According to LDA, a neutral Zr vacancy defect (Vac_Zr) in S6TiZr2 (space group P-3m1) (36-atom host supercell, chemical potentials taken from the elemental phases) (remark: doubtful: it includes the strain energy of another functional's geometry) has an E_form of 9.33 eV.
At the HSEsol level, the (11-20) surface plane of Be2LiNaP2 (space group P-3m1) (7.3 Å slab) shows a CBM depth below vacuum of 2.92 eV.
At the BLYP+D3(BJ) level, the (100) surface plane of Ca2Cl5Rb (space group Immm) (10.5 Å slab) shows a CBM depth below vacuum of 1.42 eV.
According to HSE06, an Ag atom occupying a Mg lattice site (Ag_Mg) in MgSb2Zr (space group P-3m1) (site fraction 1/9) has a substitution energy of 1.06 eV.
At the r2SCAN level, the (110) surface plane of CoNi4Pt2 (space group C2/m) (10.0 Å slab) shows an electron work function of 4.55 eV.
At the MACE-MPA-0 (machine-learned potential) level, a Zr atom occupying a Sn lattice site (Zr_Sn) in Ca2O4Sn (space group Pbam) (site fraction 1/4) shows a substitution energy of -4.61 eV.
At the rMS-RPBEl level, the (11-20) surface plane of C2GeHf4Si (space group P-6m2) (8.1 Å slab) shows an electron work function of 3.16 eV.
At the r2SCAN level, the (100) surface of Ca2Ag (space group I4/mmm) (9.2 Å film) (remark: doubtful) shows a DOS within ~0.2 eV of E_F of 0.829 states/eV per atom.
According to HSE06, the (111) surface of Co6BSn2 (space group Fm-3m) (17.2 Å film) has a net spin moment of 1.12 μB per atom.
At the HSE06 level, La3Zn2 (space group I4/mmm) shows a DOS within ~0.2 eV of E_F of 0.671 states/eV per atom.
At the vdW-DF2 level, the (010) surface plane of Pb3S5Zn2 (space group C2/m) (8.2 Å slab) shows a calculated direct gap E_g,dir of 1.500 eV.
At the LDA level, MgNiIn (space group Pnma) shows a DOS within ~0.4 eV of E_F of 0.484 states/eV per atom.